Calculated properties

monoclinic Sr2CaSnTe4 (P2/m, No. 10), Al atom occupying a Sn lattice site, 1 in 4 by r²SCAN+rVV10 → M_tot per cell 1 μ_B, largest local spin magnetic moment μ_spin 0.402 μ_B
Ag8P (I4/mmm), neutral P interstitial, 27-atom cell by HSE06 → DOS within ~0.4 eV of EF 0.223 states/eV per atom
cubic Hf2Co6B(111) slab (Fm-3m, No. 225), 12.9 Å film by r2SCAN → net spin moment 0.47 Bohr magnetons per atom
monoclinic Ag2Al (C2/c, No. 15) by r²SCAN+D3(BJ) → computed bandgap energy 0.00 eV
orthorhombic Y2MnFe3Ge4 (C222, No. 21) by PBEsol → atomic volume 15.7 A^3/atom
hexagonal Ni5Ge3 (P63/mcm, No. 193), Si atom occupying a Ge lattice site, 1 in 12 by HSE06 → DOS within ~0.4 eV of EF 0.254 states/eV per atom
rhombohedral Mg4Ag2Cu (R-3m, No. 166) by HSE06 → DOS within ~0.4 eV of EF 0.292 states/eV per atom
tetragonal VTe4 (P4/nbm, No. 125) by r²SCAN+D3(BJ) → unit-cell parameter a 6.271 angstrom, unit cell dimension c 7.158 angstrom, crystallographic density Dx 6.624 g/cm³, average nearest-neighbor distance 2.857 angstrom, mean layer spacing 7.157 angstrom
hexagonal NbNi7 (P-6m2, No. 187) by WC (remark: doubtful: the average over energy may be far from the value at the Fermi level itself, and can even change the other way) → DOS within ~0.4 eV of EF 1.436 states/eV per atom
triclinic Cu4CoSnSiS7 (P1, No. 1) by r²SCANh (remark: not the ground state; doubtful: it includes the strain energy of another functional's geometry) → E_mix (ref. Cu4CoSi2S7 and Cu4CoSn2S7, both C2) 2.523 meV/atom
rhombohedral Ga4AlN2As3(11-20) slab (R3m, No. 160), 5.5 Å film by BEEF-vdW → ionization potential (IP) 5.28 eV
tetragonal RbSrCl2Br(100) slab (P4/mbm, No. 127), 7.6 Å film by r2SCAN → ionization potential (IP) 6.97 eV
MgCdZn4O6, (100) slab, about 13 Å thick ({001} on the underlying tetragonal axes) by r2SCAN → computed bandgap energy 1.32 eV
rhombohedral CdZn2S2Se(11-20) slab (R3m, No. 160), 7.9 Å film by HSE06 → γ_surf 0.26 J m-2
orthorhombic Ga2Al3As4Sb (Imm2, No. 44) by PBEsol → bulk modulus K 67 GPa
monoclinic Zn2CdHg2Se2Te3 (Cm, No. 8) by PET-OMAD-S (machine-learned potential) → atomic volume 29.4 A^3/atom